Calculations on a F–Ca defect pair (FO–CaAl) in corundum (alumina) (charge -2, atom: Al with 1 F at 1.79 Å and 5 O at 1.89 to 2.02 Å, 1.8 Å from the defect) with HSE06 ΔSCF on r2SCAN geometries (remark: such values missed their lab check, which had only other elements) yield an Al 2p core-level shift relative to the perfect crystal of -1.07 eV. Calculations on 2H-WS₂ (P63/mmc) substitutionally doped with fluorine to 7.7×10²⁰ cm⁻³ (2.08% of the sulfur sites) (bulk layered crystal, periodic neutral dopants, undoped r2SCAN+rVV10 lattice, site symmetry m, no SOC) with r2SCAN on r2SCAN+rVV10 geometries (remark: not checked against measurements; another form is close in energy, and other methods may prefer it) yield a dopant-induced VB edge shift (host-core reference) of -0.011 eV, a Bloch character retained by the valence band edge of 98 %, a F contribution to the valence band maximum of 0.2 %, a spin splitting at the top of the valence band (E_minority − E_majority) of 0.016 eV, a ΔEC on doping (host-core aligned) of -0.011 eV and a conduction-band-edge spectral weight after doping of 87 %. With r2SCAN, we obtain for an O atom (bonded to 2 In and 2 Ga; 2.84 Å from the defect) at an O vacancy with one H 2.9 Å away (charge -1; as H on metal; the missing O was bonded to 3 In; the metals nearest to the vacant site are In at 1.9 Å, In at 1.9 Å, In at 2.0 Å, Zn at 2.9 Å and Ga at 3.5 Å) in amorphous phase of InGaZnO₄ (3 K/ps quench) (remark: not checked against measurements; a learned potential made the glass; metals trap two of the electrons, and in HSE06 such forms are almost never as stable as charge +1; includes a lasting rearrangement of the glass; without the cell's charged background, about 0.2 eV higher per unit of positive charge; with the core hole its sign may differ) an initial-state oxygen 1s core-electron binding energy minus its mean value in the film without defects of 0.39 eV and an initial-state O 1s core-level binding energy shift relative to the same atom in the defect-free structure of -0.10 eV. Calculations on a vacant O site (VO) in hafnium oxide (No. 29) (O sublattice position coordinated by 4 Hf atoms, mean separation 2.18 Å, total spin magnetization 0 μB (charge state +2), 1 μB (charge state +1), metastable state of the +1 defect) with HSE06 + one-dimensional multiphonon theory (remark: from an extrapolated curve; other routes probably dominate; such values missed their lab check badly, and real capture can be far faster) yield an electron capture cross section by direct multiphonon emission at 300 K for the defect in charge state +2 of 4.5e-15 cm², an electron capture cross section by direct multiphonon emission at 150 K for the defect in charge state +2 of 2.2e-15 cm², a nonradiative electron capture coefficient at 300 K, direct multiphonon emission, for a center initially in charge state +2 of 3.8e-08 cm³/s and an activation energy of the electron capture cross-section near 300 K, charge state +2 of 0.03 eV. Calculations on the gas-phase dissociation Nb(SiMe3)Cl4 → Nb(SiMe3)Cl3 + Cl with ωB97M-V//ωB97X-D3(BJ) (remark: not checked against measurements) yield a dissociation energy at 0 K of 3.28 eV. Calculations on a vacancy–As defect pair (VGe–AsGe) in germanium-I (at the measured lattice, charge 0, spin 1/2, about Cs symmetry, nucleus: Ge with 4 Ge at 2.44 to 2.49 Å, 5.85 Å from the atom with the most spin, mean of 2 alike) with DD-PBE0 on HSE06 geometries (remark: probably depends on the cell's size; sensitive to the k-mesh) yield a site spin magnetisation (Voronoi-cell integration) of 0.033 electrons. With HSE06 (partly with r2SCAN force constants) + T-matrix and Boltzmann transport, we obtain for substitutional Co on the Ga site (CoGa) in hexagonal gallium nitride (charge state +2, free-carrier scattering neglected, defect concentration 1 × 10²⁰ cm⁻³, T = 300 K, RTA) (remark: the same calculation in r2SCAN missed its lab check on dopants that give free carriers; the defect's scattering is probably a little low; the change in the bonds probably reaches beyond the atoms calculated; from a small supercell, whose images affect the defect strongly) a phonon frequency at 50% cumulative lattice thermal conductivity of 2.3 THz and a phonon mean-free-path threshold below which 50% of heat conduction occurs of 930 nm. Calculations on Al on Si's site near the interface of SiO2 on the polar faces of Al0.25Ga0.75N (1.7 Å into the amorphous SiO2 from interface 1, the metal face, (0001), of Al0.25Ga0.75N against SiO2, at a site bonded to 4 O) with HSE06 (remark: one site in one model; involves a charge at which the stack's own anions bond to each other; this method missed its lab check) yield an Et − Ev (+1/0), Al₀.₂₅Ga₀.₇₅N of 0.64 eV, an E_CBM(Al₀.₂₅Ga₀.₇₅N) − ε(+1/0) of 3.08 eV, a thermodynamic charge-state transition energy (+1/0) measured from the valence band top of amorphous SiO₂ of 1.64 eV and a (+1/0) charge transition level below the CBM of amorphous SiO₂ of 5.83 eV.